r²SCAN run on ruthenium solute at the Σ5 (310)[001] coincidence-site-lattice symmetric tilt boundary in bcc tungsten, on the most open W site of the GB, 1 solute/0.79 nm² (remark: this method missed its lab check) finished: segregation energy from a substitutional site in bulk W (negative if bound) = -0.69 eV